First-principles data

At the PET-OMAD-S (machine-learned potential) level, ordered GaP0.5Sb0.5 in P-4m2, no. 115 shows a C44 of 43.67 GPa, a Poisson's ratio from the Hill-averaged bulk and shear moduli of 0.265, an estimated Vickers hardness (empirical correlation) of 5.156 GPa, a polycrystalline P-wave velocity of 4.594 km/s, a speed of sound (shear waves, polycrystal) of 2.600 km/s and an elastic Debye temperature θD of 298.4 K.

According to PET-MAD-S 1.6 (machine-learned potential), In2AlP2Sb in I-4m2, no. 119 has a C44 of 35.55 GPa, a Poisson's ratio from the Hill-averaged bulk and shear moduli of 0.297, an estimated Vickers hardness (empirical correlation) of 4.335 GPa, a polycrystalline P-wave velocity of 4.654 km/s, a speed of sound (shear waves, polycrystal) of 2.499 km/s and an elastic Debye temperature θD of 278.6 K.

According to GGA-PBEsol, ordered Si0.5Sn0.5 in P-6m2, no. 187 has a C44 of 27.77 GPa, a Poisson's ratio from the Hill-averaged bulk and shear moduli of 0.248, an estimated Vickers hardness (empirical correlation) of 5.627 GPa, a polycrystalline P-wave velocity of 4.949 km/s, a speed of sound (shear waves, polycrystal) of 2.863 km/s and an elastic Debye temperature θD of 316.1 K.

According to PET-OMAD-S (machine-learned potential), HfSiSe in P4/nmm has a C44 of 85.72 GPa, a Poisson's ratio from the Hill-averaged bulk and shear moduli of 0.232, a polycrystalline P-wave velocity of 4.894 km/s, a speed of sound (shear waves, polycrystal) of 2.890 km/s and an elastic Debye temperature θD of 366.4 K.